Task: estimate the r2SCAN+rVV10 result for MnCd2I5Cl (space group Cm, monoclinic) (-3% axial strain in the [100] direction) (remark: without LO-TO splitting).
Answer: highest zone-center phonon 210 cm⁻¹

Q: What does r²SCAN give for ordered Cd0.25Hg0.75Te (space group R3m, rhombohedral) (at p = 2 GPa)?
A: The lowest optical phonon at the zone centre (negative if imaginary) is 15.10 cm⁻¹.

Task: estimate the r²SCAN result for Ca3SiO (space group Imma, orthorhombic) (biaxially strained by +2% in the (001) plane) (remark: without LO-TO splitting).
Answer: highest zone-center phonon 383 cm⁻¹

Task: estimate the HSE result for CaZrCl6 (space group Fm-3m) (remark: doubtful).
Answer: electron effective mass 1.17 electron masses

Q: What does HSE give for D022 InPd3 (+1.5% axial strain in the [110] direction)?
A: The lowest optical phonon at the zone centre (negative if imaginary) is 132.8 cm⁻¹.

Task: estimate the GGA-PBEsol result for ZnSr2Si (space group Amm2, orthorhombic) (remark: doubtful).
Answer: phonon-limited resistivity at 300 K 115 μΩ cm

Task: estimate the HISS result for ordered Ba0.75Sr0.25 (space group P-6m2, hexagonal) (remark: doubtful).
Answer: mean Fermi velocity 2.077 10⁵ m/s

Q: What does MACE-MPA-0 (machine-learned potential) give for MnCuYGe2 (space group I-4m2, tetragonal) (-0.75% axial strain in the [110] direction)?
A: The lowest optical phonon at the zone centre (negative if imaginary) is 96.29 cm⁻¹.